DFT results

[rev-vdW-DF2] GaN(10-10), with one F on each top Ga and one H on each top N, band of the antisymmetric Ga-N stretch of NH bonded to three Ga (mixed with the skeletal bend at NH bonded to three Ga; skeletal bend at Ga bonded to F and three N; 11 modes per cell), 1.0 nm² cell (remark: less sure, as it couples to atoms that were held): intensity-weighted average harmonic wavenumber = 580 cm^-1
[scalar-relativistic CCSD(T)] isolated neutral H–Ca diatomic system, lowest electronic state found, relative to the separate atoms (remark: not checked against measurements): pair potential V(r) at r = 0.05 Å = 4121.0 eV, pair potential V(r) at r = 0.07 Å = 2638.9 eV, pair potential V(r) at r = 0.1 Å = 1580.2 eV, pair potential V(r) at r = 0.125 Å = 1120.7 eV, pair potential V(r) at r = 0.15 Å = 837.1 eV, pair potential V(r) at r = 0.2 Å = 520.1 eV
[B2GP-PLYP-D3(BJ)//ωB97X-D3(BJ)] gas-phase dissociative electron attachment e⁻ + AsH(iPr) → AsH + iPr⁻ (remark: not checked against measurements): thermochemical threshold at 0 K = 2.61 eV
[RPBE//rev-vdW-DF2] CH3C(N)NCH2 adsorbed on the Cu(111) surface (remark: the same calculation in rev-vdW-DF2 missed its lab check): formation energy referenced to gas-phase CH4, NH3 and H2 = 6.20 eV
[ωB97M(2)//PBE0-D3(BJ)] the gas-phase reaction Si(NMe2)3(OH) → Si(NMe2)2(OH) + NMe2 (remark: not checked against measurements): DH_298 (bond dissociation enthalpy) = 422.8 kJ mol⁻¹
[GGA-PBEsol] 4H-silicon carbide, diffusion of interstitial aluminum, path: the lowest for long-range travel within one plane, charge +1 (remark: a rival form or path lies close; not checked against measurements): pressure derivative of the migration barrier, dE_m/dP = 0.8 Å^3, dE_m/dε for in-plane biaxial strain, (001) plane (ε > 0 in tension) = -136 meV/%, minimum strain derivative of the migration barrier over orientations, uniaxial stress along [100] (tensile strain positive) = -142 meV/%, (∂E_m/∂ε)_max over orientations, uniaxial stress along [100], tension positive = 69 meV/%
[r²SCAN on r²SCAN+rVV10 geometries] amorphous HfSiO4, one Kr atom, at one cell's bottleneck, in a ring of 3 Hf, 4 Si and 7 O atoms, centred 1.6 Å from the nearest atom of the undisturbed glass, closest contact Kr to O 2.69 Å (remark: not checked against measurements; a learned potential made the glass): percolation barrier for permeation through the glass, measured from the free gas = 3.03 eV, E_TS − E_min for diffusion (TS: highest point of the easiest path through the glass, min: lowest-energy site) = 2.92 eV
[LAK on r²SCAN geometries] a-InGaZnO4 obtained at a quenching rate of 3 K ps⁻¹, O atom (bonded to 2 In, 1 Ga and 1 Zn; to 2 In and 1 Ga without the defect; 2.05 Å from the defect) at an O vacancy (charge 0; the missing O was bonded to 2 In and 1 Zn; nearest metals In at 1.8 Å, In at 1.9 Å, Zn at 2.0 Å, Ga at 3.0 Å and Zn at 3.4 Å) (remark: such values missed their lab check; a learned potential made the glass): ¹⁷O quadrupolar coupling constant C_Q = 2.70 MHz
[r²SCAN] amorphous In-Ga-Zn oxide (In:Ga:Zn = 3:1:2), O atom (bonded to 2 In and 2 Ga; to 3 In and 1 Ga without the defect; 2.94 Å from the defect) at interstitial H (charge -1; as a hydroxyl; nearest metals Zn at 2.2 Å, In at 2.4 Å, In at 2.6 Å, In at 2.7 Å and Ga at 3.0 Å) (remark: not checked against measurements; a learned potential made the glass; metals trap two of the electrons, and in HSE06 such forms are almost never as stable as charge +1; without the cell's charged background, about 0.2 eV higher per unit of positive charge; with the core hole its sign may differ): O 1s binding energy shift in the initial-state approximation, relative to the O mean in the pristine film = 0.07 eV, O 1s BE shift (initial state only, same atom, defective minus pristine) = -0.13 eV
[ωB97M-V//r²SCAN+rVV10] hydroxylated m-HfO2(-111) (2.3 terminal OH/nm², 2.3 bridging OH/nm²), reaction OH* + aniline → NHPh* + H2O, 1.31 nm² cell (remark: not checked against measurements): E(adsorbed products) − E(separated reactants) = -0.96 eV, reaction energy between isolated reactants and isolated products = 0.16 eV, desorption energy of the gaseous by-product = 1.12 eV
[CCSD(T)//ωB97X-D3(BJ)] gas-phase ion-pair formation e⁻ + Si(NSi2H6) → Si⁻ + NSi2H6⁺ (rearranged) + e⁻ (remark: not checked against measurements): thermochemical threshold at 0 K = 8.89 eV
[rev-vdW-DF2] decomposition of the ZnCl adsorbate to Zn and Cl adatoms on ruthenium (0001) (remark: this method puts whole depositions too far uphill): ΔE_rxn (species adsorbed separately) = -0.64 eV
[GGA-PBEsol] surface V_Si on HfSi(100) (FeB prototype, Si termination), ideal cut, lowest-energy termination (remark: the same calculation in r2SCAN missed its lab check on pure metals' adatoms; its lowest form is 2 × Si vacancy plus Si adatom; this ideal face wouldn't be stable in equilibrium): migration energy barrier in the [010] direction = 1.61 eV, migration barrier along [010] relative to the lowest metastable state on the path = 1.50 eV, migration energy perpendicular to [010] = 1.21 eV, height of the saddle point above the unreconstructed defect for motion across [010] = 1.10 eV
[rev-vdW-DF2 on r²SCAN+rVV10 geometries] a-Si3N4, one Kr atom, at one cell's lowest site, centred 2.24 Å from the nearest atom of the undisturbed glass, closest contact Kr to N 2.58 Å (remark: not checked against measurements; a learned potential made the glass): dissolution energy (referenced to the free gas, negative if favorable) = 3.50 eV
[RPBE//rev-vdW-DF2] bond scission of adsorbed SiHOH that gives SiOH* and H* on molybdenum (111): activation energy from the adsorbed reactant = 0.13 eV
[harmonic transition-state theory on optB88-vdW//rev-vdW-DF2] elementary step SiH2* → SiH* + H* on the Si-terminated (210) surface of TiSi (cell with b < c < a) (remark: the same calculation in rev-vdW-DF2 missed its lab check on barriers): log10 k_fwd (s⁻¹) at 200 °C = 7.3, log10 k_fwd (s⁻¹) at 300 °C = 8.4, log10 k_fwd (s⁻¹) at 400 °C = 9.2, log₁₀(k_−1/s⁻¹), reverse step, per site with θ = 1 for each reacting adsorbate, T = 300 °C = 10.3
[unimolecular rate theory on r²SCAN-D4//PBE0-D3(BJ)] gaseous (CH3)2NNH2, 10 Pa in 100 Pa of N2 (remark: the same calculation in ωB97M-V missed its lab check on main-group rates): common logarithm of the upper bound to the total one-step unimolecular thermal decomposition rate in s⁻¹ at 100 °C = -12.6, common logarithm of the upper bound to the total one-step unimolecular thermal decomposition rate in s⁻¹ at 200 °C = -6.3, common logarithm of the upper bound to the total one-step unimolecular thermal decomposition rate in s⁻¹ at 300 °C = -2.4, common logarithm of the upper bound to the total one-step unimolecular thermal decomposition rate in s⁻¹ at 400 °C = 0.1, lower-limit temperature for total one-step unimolecular decomposition at 0.01 s⁻¹ = 315 °C
[r²SCAN ΔSCF on r²SCAN+rVV10 geometries] (101) face of alpha-cristobalite SiO2 carrying 4.9 hydroxyls per square nanometre as single silanols, C atom (in C12H29HfN3; bonded to H, N and C) of the adsorbed product of the step O-Hf(NEt2)3* + H → O-Hf(NEt2)2(NEtCHMe)* + H2 (earlier: Hf(NEt2)4 binds at O-H and loses NEt2 as HNEt2), coverage 0.61 per nm² (remark: its lab check passed, but had no case like this; the product may have lower forms; about the mean of a spin-split line): carbon 1s ionisation energy referred to the adsorbate-free surface's vacuum level after calibration against a single measured line = 289.91 eV
[HSE] an O vacancy in amorphous In-Zn oxide (In:Zn = 5:1), mean over 8 sites with 3 In around the O site (remark: a learned potential made the glass; not checked against measurements; the RPA puts such levels lower in energy; leaves out sites that trap nothing; some of its traps are shallow in r2SCAN, and may ionise in a larger cell): transition level ε(0/+2) measured down from the CBM = -0.32 eV
[r²SCAN+rVV10] Si in place of Hf at the 180° domain wall on (100) in polar orthorhombic (Pca21) HfO2, with the tetragonal pattern kept and the polar layers in register, charge 0, defect at (0.5, 0, 0.5) of the non-polar parent's cell, one defect per 51 Å² of wall (remark: not checked against measurements; the wall slides freely from some places; the fixed cell favours places midway through a step): binding energy of the defect to the domain wall, positive for attraction = 1.327 eV
[r²SCAN] W (space group Im-3m), under a constant hydrostatic pressure of 8 GPa, in tension along [100], other stresses relaxed, stress and strain counted from the hydrostatic state: min. W-W distance at max. stress (neighbors defined at zero strain) = 2.79 Å, d_max(W–W) at peak stress over the neighbour pairs of the undeformed lattice = 3.61 Å
[ωB97M-V//ωB97X-D3(BJ)] the gas-phase ion-pair formation e⁻ + Ru(C2H4)(CO)4 → Ru(C2H4)(CO)3⁻ + CO⁺ + e⁻ (remark: not checked against measurements): thermochemical threshold at 0 K = 14.09 eV
[r²SCAN+rVV10] a shorted capacitor of wurtzite Al0.67Sc0.33N (0001) between Al-ended CoAl(001) electrodes, 8 cation planes thick, ordered alloy with zigzag chains of the rarer cation, CsCl-type CoAl strained to fit the film, abrupt single-domain model, at the interface that the polarization points away from (remark: not checked against measurements): interlayer spacing between the last cation layer of the film and the first electrode layer = 2.49 Å, buckling of the interfacial electrode plane = 0.49 Å, Bader charge summed over the near half of the electrode, per interface area = 6.39 e/nm², average net charge on the film's outermost nitrogen atoms from Bader analysis = -2.28 e, greatest out-of-plane protrusion of the film's N atoms past its interfacial cation layer = 0.66 Å
[ωB97M-V//r²SCAN+rVV10] fluorinated β-Ga2O3(010), with 11.6 F per nm², reaction Ga* + 3 F* + C2H6(g) → Ga vacancy + GaF2(C2H5)(g) + HF(g) at a top Ga atom (originally bonded to 3 F and 2 O), 1.37 nm² cell (remark: r2SCAN+rVV10 missed its lab check on which materials etch; the surface is metastable, as it has a lower form): overall reaction energy, normalized per atom removed = 5.44 eV